Computed values

| Formula | Space group | Theory | ΔE (vs. Pca21 phase) [meV/atom] |
|---|---|---|---|
| cubic HfO2 | Fm-3m | GGA-PBEsol | 48.02 |